Calculated properties

Sulfur at the arsenic position (SAs) in LiRaAgAs2 [I-4m2] (1 in every 10 substituted) was studied in SOGGA11, where its DOS within ~0.4 eV of EF equals 0.222 states/eV per atom.
V substituting for Mn (site 1 of 2) in YScMn2CSi2 [Cm] (1 in 8) was studied in r2SCAN, where its DOS within ~0.4 eV of EF equals 0.522 states/eV per atom, its spin polarisation in the vicinity of the Fermi level equals -2.64 %, its total magnetic moment per cell equals 11.99 μB and its max. atomic spin moment ms equals 2.191 μB.
Within HISS, SrIn5 [P6/mmm] (remark: doubtful) is found to have a DOS within ~0.4 eV of EF of 0.492 states/eV per atom.
Within r2SCAN, a neutral scandium vacancy (VSc) (next to 3 P and 3 S) in Sc8P3S4 [C2/m] (calculated in a cell of 30 atoms) is found to have a DOS within ~0.4 eV of EF of 0.377 states/eV per atom.
L12 TiCo3 [Pm-3m] was studied in MVS (remark: doubtful), where its DOS within ~0.4 eV of EF equals 0.865 states/eV per atom, its spin polarisation in the vicinity of the Fermi level equals -92.21 % and its max. atomic spin moment ms equals 1.236 μB.
Sn3Si8C3 [Cm] was studied in AM05, where its DOS within ~0.4 eV of EF equals 0.194 states/eV per atom.
Within rMS-RPBEl, Sr2MgAg [Fm-3m] is found to have a DOS within ~0.4 eV of EF of 0.825 states/eV per atom.
A neutral molybdenum-on-tantalum antisite defect (MoTa) in TiTaMo2 [P4/mmm] (calculated in a cell of 32 atoms) was studied in BEEF-vdW, where its DOS within ~0.4 eV of EF equals 1.182 states/eV per atom.
Within r2SCAN, a neutral barium vacancy (VBa) in Ba2SnBiO6 [Fm-3m] (calculated in a cell of 40 atoms) (remark: doubtful) is found to have a DOS within ~0.4 eV of EF of 0.080 states/eV per atom.
Within LDA, Cl substituting for S (site 3 of 4) in Pt4S4Se3Te [Pm] (1 in 8) is found to have a DOS within ~0.4 eV of EF of 0.275 states/eV per atom.
Within r2SCAN+rVV10, Sn substituting for In in CrPt6In [P4/mmm] (1 in 4) is found to have a DOS within ~0.4 eV of EF of 0.884 states/eV per atom, a spin polarisation in the vicinity of the Fermi level of 39.05 %, a total magnetic moment per cell of 12.28 μB and a max. atomic spin moment ms of 3.158 μB.
Within r2SCAN, Au4Cu3 [I4/mmm] is found to have a DOS within ~0.4 eV of EF of 0.283 states/eV per atom.